[LDA] W2SSe3 [P3m1], neutral V_S, 24 atoms per supercell, pure elements as reference (remark: doubtful: it includes the strain energy of another functional's geometry): defect formation energy = 4.39 eV
[SevenNet-0+D3(BJ) (machine-learned potential)] GaInSSe [P3m1], neutral V_In (next to 1 In and 3 S), 48 atoms per supercell, pure elements as reference: defect formation energy = 1.85 eV
[LDA] In2SeS [P-3m1], neutral In_S, biaxially strained by -1.5% in the (0001) plane, supercell of 32 atoms, pure-element chemical potentials (remark: doubtful: it includes the strain energy of another functional's geometry): defect formation energy = 3.04 eV
[MACE-MPA-0+D3(BJ) (machine-learned potential)] Pb3ZrTi2O9 [Cmm2], neutral Ti vacancy, 30-atom cell, from the pure elements: defect formation energy = 11.84 eV
[PBEsol] NbTa2N3 [Pmm2], neutral V_Ta (site 3 of 3), 24 atoms per supercell, pure elements as reference: defect formation energy = 5.27 eV
[PBEsol] C15 ZrMo2 [Fd-3m], neutral Mo vacancy, 24-atom cell, Mo-rich: defect formation energy = 3.47 eV
[PBE] Si3C2Ge [Pmm2], neutral Si-on-Ge antisite, 24-atom cell, from the pure elements: defect formation energy = -0.25 eV
[PET-OMat-S (machine-learned potential)] ZrHfCN [R3m], neutral He_i, 28 atoms per supercell, pure elements as reference: defect formation energy = 2.57 eV
[MACE-MPA-0 (machine-learned potential)] ZnSiO3 [Imm2], neutral Si vacancy (site 2 of 2), 30-atom cell, from the pure elements: defect formation energy = 11.68 eV
[r2SCAN] WTaTiN3 [P3m1], neutral W_Ti, 24 atoms per supercell, pure elements as reference: defect formation energy = 2.63 eV
[PET-OMat-S (machine-learned potential)] rutile SnO2 [P42/mnm], neutral V_O, 24-site supercell, μ_Sn at the Sn-rich limit: defect formation energy = 1.51 eV
[LDA] Sb4S3Se3 [Pm], neutral S interstitial, 40-atom cell, from the pure elements: defect formation energy = 0.71 eV
[PET-MAD-S 1.6 (machine-learned potential)] cubic perovskite MoBaO3 [Pm-3m], neutral V_Ba, 35 atoms per supercell, pure elements as reference: defect formation energy = 3.98 eV
[PBE] β-MoSi2, neutral V_Mo, 27-site supercell, μ_Si at the Si-rich limit: defect formation energy = 1.57 eV
[PBEsol] Co3Ti3Ge2Si [P3], neutral V_Ge (next to 6 Co and 3 Ti), 27 atoms per supercell, pure elements as reference: defect formation energy = 2.82 eV
[PBE+D3] ZnN2H4Se [P21], neutral Zn_Se, 32 atoms per supercell, pure elements as reference (remark: doubtful: it includes the strain energy of another functional's geometry): defect formation energy = 4.27 eV
[revPBE+D3(BJ)] AgAl3 [Cmmm], neutral Ag-on-Al antisite (next to 4 Ag and 8 Al), 32-atom cell, Ag-rich (remark: doubtful: it includes the strain energy of another functional's geometry): defect formation energy = -0.06 eV
[MACE-MPA-0 (machine-learned potential)] SnPb4S2Se3 [C2/m], neutral V_Pb (site 2 of 2), 30 atoms per supercell, pure elements as reference: defect formation energy = 1.17 eV
[PBEsol] Pb3SSeTe [P3m1], neutral Cu_i, 24 atoms per supercell, pure elements as reference: defect formation energy = 1.01 eV
[WC] InAgLi2 [F-43m], neutral In_Ag, 32 atoms per supercell, pure elements as reference (remark: doubtful: it includes the strain energy of another functional's geometry): defect formation energy = -0.15 eV
[PBEsol] GeSn3Si2N8 [C2], neutral V_Sn (site 2 of 2), 28 atoms per supercell, pure elements as reference: defect formation energy = 7.97 eV
[MACE-MPA-0 (machine-learned potential)] SrTiO3 [Pm], neutral O interstitial, 30-atom cell, from the pure elements: defect formation energy = 1.45 eV
[PET-OMat-S (machine-learned potential)] Al2IrLi [Fm-3m], neutral V_Li, 32 atoms per supercell, pure elements as reference: defect formation energy = 0.59 eV
[PET-MAD-S 1.6+D3(BJ) (machine-learned potential)] Hf3ZrS6Se2 [Cm], neutral Se-on-S antisite (site 4 of 6), 24-atom cell, from the pure elements: defect formation energy = 0.53 eV
[r²SCAN+D3(BJ)] Ti4ZrN5 [C2/m], neutral V_Ti (site 1 of 2), 30 atoms per supercell, pure elements as reference (remark: doubtful: it includes the strain energy of another functional's geometry): defect formation energy = 3.10 eV
[vdW-DF-C09] Mo3WSe2Te6, neutral W_Te (site 3 of 6) in a sheet, 24 atoms per supercell, pure elements as reference (remark: doubtful: it includes the strain energy of another functional's geometry): defect formation energy = 3.98 eV
[PBE] Ge2SSe [R3m], neutral H interstitial, 28-atom cell, from the pure elements (remark: doubtful: it includes the strain energy of another functional's geometry): defect formation energy = 1.61 eV
[PBEsol] CuInSn2P4 [I-4], neutral Sn-on-Cu antisite, 32-atom cell, from the pure elements: defect formation energy = 2.63 eV
[PBE] ZnCdO2 [Cm], neutral Zn_i, biaxially strained by +3% in the (10-10) plane (ordered-cell indices), supercell of 36 atoms, chemical potentials of the pure elements: defect formation energy = 0.51 eV
[PET-OMat-S (machine-learned potential)] NbHfCN [P-6m2], neutral V_Hf, 32 atoms per supercell, pure elements as reference: defect formation energy = 4.66 eV
[MACE-MPA-0 (machine-learned potential)] fcc Ir, neutral Ir_i, 27 atoms per supercell, pure elements as reference: defect formation energy = 10.57 eV
[r²SCAN+D3(BJ)] ferroelectric TaLiO3 [R3c], neutral V_O, 40 atoms per supercell, pure elements as reference: defect formation energy = 7.03 eV